Relaxed structures from a DFT study of Re on Al's site in Al4Sb3As (P-43m)

They can include metastable forms and reference structures, such as a clean host or a free molecule. Learned potentials proposed many of the starting structures, and made any amorphous part.

A periodic cell (Al23As6ReSb18, charge +1, net moment 3 μB), relaxed in HSE06 with forces of up to 0.12 eV/Å left:
48
Lattice="-6.0351 -6.0351 6.0351 -6.0351 6.0351 6.0351 -6.0351 0 -12.0703" pbc="T T T"
Sb -9.065 -0.03 -9.02
Al -7.467 1.432 -7.506
Al -10.649 -1.48 -7.434
Sb -9.03 3.02 -6.05
As -12.068 0.014 -6.026
As -6.034 0.018 -6.038
Sb -9.052 -3.034 -5.901
Re -10.717 -4.723 -4.715
Al -13.482 -1.477 -4.608
Al -10.612 1.46 -4.581
Al -4.604 1.483 -4.586
Al -7.441 -1.412 -4.54
Sb -11.936 -3.05 -3.05
Sb -15.053 -0.03 -3.008
Sb -9.034 0.031 -3.012
Sb -3.054 0.001 -3.045
Sb -12.084 3.018 -2.999
Al -10.646 4.628 -1.475
Al -10.554 -1.429 -1.428
Al -4.582 -1.441 -1.441
Al -13.52 1.43 -1.419
Al -7.47 1.477 -1.444
Sb -9.031 -3.011 0.027
As -12.042 0.006 -0.003
As -6.036 0.005 -0.004
Sb -9.054 3.06 -0.033
Al -13.526 -1.411 1.421
Al -10.592 1.47 1.439
Al -7.494 4.6 1.444
Al -7.46 -1.442 1.464
Al -4.591 1.43 1.461
Sb -12.087 -2.971 3.018
Sb -6.02 -3.033 3.026
Sb -9.04 0.005 3.015
Sb -15.086 0.135 3.009
Sb -12.039 3.023 3.018
Sb -6.054 3.006 2.994
Al -7.546 -4.566 4.537
Al -4.576 4.541 4.549
Al -10.609 -1.437 4.591
Al -13.462 1.497 4.633
Al -7.486 1.456 4.587
As -6.16 5.939 5.943
Sb -9.061 -3.024 6.048
As -12.061 -0.004 6.049
Sb -9.081 2.992 6.031
Al -10.606 1.425 7.5
Al -7.546 4.527 7.51

A periodic cell (Al23As6ReSb18, charge -1, net moment 5 μB), relaxed in HSE06:
48
Lattice="-6.0351 -6.0351 6.0351 -6.0351 6.0351 6.0351 -6.0351 0 -12.0703" pbc="T T T"
Sb -9.037 0.022 -9.055
Al -10.592 -1.433 -7.466
Al -7.476 1.505 -7.496
Sb -9.054 -2.982 -5.995
As -12.067 0.008 -6.016
As -6.036 0.032 -6.049
Sb -9.061 3.038 -6.02
Re -10.704 -4.655 -4.653
Al -7.475 -1.42 -4.596
Al -10.624 1.475 -4.572
Al -4.595 1.467 -4.602
Al -13.512 -1.436 -4.542
Sb -12.037 -2.979 -2.998
Sb -6.046 -2.999 -3.002
Sb -15.091 0.021 -2.98
Sb -9.057 0.009 -3.012
Sb -3.041 0.014 -3.04
Sb -12.075 3.039 -3.011
Al -10.609 4.61 -1.454
Al -10.636 -1.416 -1.418
Al -4.581 -1.447 -1.447
Al -13.532 1.502 -1.413
Al -7.492 1.462 -1.449
Sb -9.045 -2.993 0.013
As -12.083 0.03 0.032
As -6.038 0.004 -0.005
Sb -9.065 3.017 0.012
Al -1.474 -1.463 1.439
Al -4.579 1.441 1.438
Al -13.54 -1.422 1.484
Al -7.477 -1.44 1.471
Al -10.631 1.465 1.476
Al -7.494 4.578 1.46
Sb -12.064 -3.008 3.025
Sb -6.031 -3.007 3.044
Sb -15.083 0.035 3.046
Sb -9.057 0.011 3.034
Sb -6.037 2.99 2.999
Al -7.504 -4.596 4.576
Al -10.614 -1.449 4.608
Al -13.517 1.449 4.608
Al -7.482 1.452 4.605
Al -4.606 4.569 4.575
Sb -9.086 2.991 6.05
As -6.125 5.953 5.954
Sb -9.038 -3.011 6.052
As -12.073 -0.001 6.06
Al -10.636 1.438 7.518
